Simulation summary

[r2SCAN] Co3CrMg2S8 (R-3m): mean phonon frequency (Mg) = 274 cm-1, mean phonon frequency (Co) = 247 cm-1, mean phonon frequency (Cr) = 242 cm-1, mean phonon frequency (S) = 283 cm-1